Computed values

One Ne atom in amorphous SiO2 (at one cell's bottleneck, in a ring of 6 Si and 6 O atoms, centred 2.3 Å from the nearest atom of the undisturbed glass, closest contact Ne to O 2.51 Å) was studied in r2SCAN on r2SCAN+rVV10 geometries (remark: not checked against measurements; a learned potential made the glass), where its activation energy for permeation, from the gas phase to the top of the easiest path through the glass equals 0.35 eV and its diffusion barrier (highest point on the lowest-barrier path through the glass, relative to the lowest-energy site) equals 0.42 eV. Within rev-vdW-DF2 on r2SCAN+rVV10 geometries, one Xe atom in organosilicate glass (SiCOH) with CH3/Si = 2/3 (Si27C18O45H54 model) (remark: not checked against measurements; the glass is a bond-switching model; in some cells the top is approximate, as no saddle converged, or one of the path's saddles is unconfirmed, so the barrier may be too low, or a lower path may be missing) is found to have a median activation energy of permeability for 5 model cells (peak of the lowest-barrier path across the glass, gas-phase reference) of 0.52 eV and an energy barrier for diffusion along the easiest path through the glass (highest point minus lowest-energy site, median of 5 supercells) of 0.72 eV.